CdAl (P6_3/mmc, #194)
functional: r²SCAN
enthalpy of formation: 0.07 eV per atom

PbBi4S7 (P-3m1)
functional: HSE06 with spin-orbit coupling
computed bandgap energy: 0.60 eV

In2TeS4 (I4/m, #87), cadmium dopant on an indium site (Cd_{In})
functional: r²SCAN+rVV10, against HSE06's band edges
deepest defect energy level (above the VBM or below the CBM, whichever is closer): 0.52 eV
acceptor transition level relative to the valence band maximum: 0.52 eV
classical barrier for nonradiative carrier capture: 0.65 eV
E_peak of the acceptor emission: 1.26 eV

TiS3 (P21/m)
functional: r²SCAN+rVV10
bulk modulus B0: 44 GPa

Ca3CrN3 (10-11) surface (P6_3/m, #176), spin polarization neglected
functional: r²SCAN
work function: 2.77 eV

MgAlGe (Pnma, #62)
functional: r²SCAN
total magnetic moment per atom: 0.00 Bohr magnetons per atom

orthorhombic WP
functional: r²SCAN
bulk modulus B0: 230 GPa

2H-VTe2
functional: r²SCAN+rVV10
enthalpy of formation: -0.41 eV per atom

Ru4Si7 (R3, #146)
functional: r²SCAN
mean atomic volume: 14.5 A^3/atom

CsLiO (P2_1/c, #14)
functional: HSE
computed Eg^dir: 3.95 eV

hexagonal MgB2 (10-12) surface
functional: GGA-PBEsol
specific surface energy: 2.15 J m-2

Ag3CdAl2 (P3m1, #156)
functional: r²SCAN
total magnetic moment per atom: 0.00 Bohr magnetons per atom

Li2HfGeO5 (P4/nmm, #129)
functional: r²SCAN+rVV10
enthalpy of formation: -2.66 eV per atom

NiSc2TiO6 (R3, #146)
functional: r²SCAN+U
computed Eg^dir: 3.47 eV

Hf4Zr9N14 (P-3m1, #164)
functional: r²SCAN
enthalpy of formation: -1.87 eV per atom

KYbP2O7·2H2O (P21/c)
functional: HSE
computed Eg^dir: 4.78 eV

CuMnS2 (112) surface (I-42d, #122)
functional: r²SCAN
specific surface energy: 0.57 J m-2

Ni9Ir2Zn (P-3m1, #164)
functional: r²SCAN
largest local moment: 0.83 μB
saturation magnetization: 0.70 T
magnitude of the spin polarisation of the Fermi-level density of states: 64 %
energy change from FM to the most stable non-FM ordering: 24 meV per magnetic atom

Y2Th4SnSe12 (P-31m, #162)
functional: r²SCAN+rVV10
mean atomic volume: 32.1 A^3/atom

GaB4As5 (I-4m2), (001) surface
functional: r²SCAN+rVV10
specific surface energy: 1.20 J m-2

CsLiNb22Bi4 (P4mm), no spin
functional: r²SCAN+rVV10
enthalpy of formation: -0.05 eV per atom

PtCO3 (P21/m)
functional: r²SCAN+rVV10 for the defects, against the other code's G0W0 band edges
p-type pinning level above the G0W0 valence band edge: -0.93 eV
E_CBM(G0W0) − EF at the n-type doping limit: 0.91 eV

Mn2Cr5SbO12 (P-3m1, #164)
functional: r²SCAN+U
bulk modulus B0: 178 GPa

Zn2As2O7 (P2_1/c, #14), neutral oxygen-site vacancy (V_{O}), in the oxygen-rich limit
functional: r²SCAN
energy of formation: 1.87 eV

YAl4N5 (P6_3mc, #186)
functional: r²SCAN
mean atomic volume: 11.5 A^3/atom

Li2SnF6 (P-31m)
functional: r²SCAN+rVV10
remark: or more
minimum energy separation to the next conduction band for states near the CBM: 5.00 eV
splitting between the lowest and next conduction bands at the conduction band minimum: 5.00 eV

Ag2HgGeSe4 (I-4, #82)
functional: HSE06 with spin-orbit coupling
computed bandgap energy: 0.71 eV

Te24O49 (P1)
functional: r²SCAN+rVV10
mean atomic volume: 15.0 A^3/atom

Bi(OH)2F (P2_1/m, #11)
functional: r²SCAN+D4
total magnetic moment per atom: 0.00 Bohr magnetons per atom

Ce2Gd4NiO12 (P-1, #2)
functional: HSE
computed Eg^dir: 2.87 eV

Li2Sn3O7 (C2, #5)
functional: HSE
computed Eg^dir: 3.53 eV

Li29Zn2O(CN2)15(NH2) (P1, #1)
functional: r²SCAN
STH binding energy: 0.83 eV
single-particle level of the hole polaron measured from the VBM: 1.67 eV